Within r2SCAN+D4, Sb2Te2S (R-3m) is found to have a B_0 of 29 GPa. Within r2SCAN+rVV10, La3Ni3Zn (Cmcm) is found to have a B_0 of 73 GPa. Within r2SCAN+rVV10, Ba1 F5 Mn1 (P212121) is found to have a B_0 of 57 GPa. CaFe2P2 (I4/mmm) was studied in r2SCAN, where its B_0 equals 61 GPa. Within r2SCAN+rVV10, Br3 Gd1 I3 K3 (R3) is found to have a B_0 of 14 GPa. Bi3InO6 (R-3) was studied in r2SCAN, where its B_0 equals 69 GPa. Within r2SCAN, Mo1 Pd3 Pt3 (P63/m) is found to have a B_0 of 240 GPa. Within r2SCAN, Ir7Ga (Fm-3m) is found to have a B_0 of 342 GPa. Ag2 Cd1 S1 Se3 Si1 (Cm) was studied in r2SCAN+rVV10, where its B_0 equals 55 GPa. Within r2SCAN, La1 O4 Sr3 (C2/m) is found to have a B_0 of 102 GPa. Within r2SCAN, Ba3Bi2O8 (R-3m) is found to have a B_0 of 67 GPa. Co1 Ge2 Sc3 (Pnma) was studied in r2SCAN, where its B_0 equals 89 GPa. Ag1 Ga2 Sc3 (P-3m1) was studied in r2SCAN, where its B_0 equals 87 GPa. Within r2SCAN, Sc3 Se2 Te2 (C2/m) is found to have a B_0 of 54 GPa. Sr5Nb4O15 (P-3c1) was studied in r2SCAN, where its B_0 equals 132 GPa. Y3ScO6 (R-3) was studied in r2SCAN+rVV10, where its B_0 equals 159 GPa.